La2Bi7O14 in #1 by r2SCAN+rVV10 → 45 component of the elastic stiffness tensor in Voigt notation 2.0 GPa, 46 component of the elastic stiffness tensor in Voigt notation 0.7 GPa, 56 component of the elastic stiffness tensor in Voigt notation -3.5 GPa
thiospinel Co2MnS4 by DFT-r2SCAN → 11 component of the elastic stiffness tensor in Voigt notation 159 GPa, 12 component of the elastic stiffness tensor in Voigt notation 76.0 GPa, 44 component of the elastic stiffness tensor in Voigt notation 57.4 GPa